Simulation summary

At the r²SCAN+rVV10 level, Ba5Zn3O (P4/mmm) shows a density of 5.30 g/cm³, an energy above competing phases of 63 meV/atom, a cohesive energy of 2.81 eV/atom and a states at Fermi level of 0.59 per eV per atom.
According to r²SCAN+rVV10, orthorhombic VSe5 (Cmcm) has a density of 5.17 g/cm³, an energy above competing phases of 15 meV/atom, a cohesive energy of 3.49 eV/atom and a states at Fermi level of 0.02 per eV per atom.
According to r2SCAN, CaCd(O2)2 (P21/c) has a density of 4.66 g/cm³, an energy above competing phases of 121 meV/atom and a cohesive energy of 3.79 eV/atom.
At the r2SCAN level, rhombohedral Ca6Ir (R-3) shows a density of 2.67 g/cm³, an energy above competing phases of 19 meV/atom, a cohesive energy of 2.99 eV/atom and a states at Fermi level of 0.68 per eV per atom.
According to r²SCAN+rVV10, monoclinic ordered Mg0.8Cd0.2Te (P2_1) has a density of 4.18 g/cm³, an energy above competing phases of 2 meV/atom and a cohesive energy of 3.02 eV/atom.
According to HSE06, orthorhombic Ni3InBi (Pnma) has a density of 10.65 g/cm³ and an energy above competing phases of 52 meV/atom.
According to r2SCAN, monoclinic Tb3IrTe2 (C2/m) has a density of 9.12 g/cm³, an energy above competing phases of 30 meV/atom and a states at Fermi level of 0.52 per eV per atom.
According to r2SCAN, rhombohedral RbCu4P2 (R-3m) has a density of 5.53 g/cm³, an energy above competing phases of 3 meV/atom, a cohesive energy of 3.55 eV/atom and a states at Fermi level of 0.23 per eV per atom.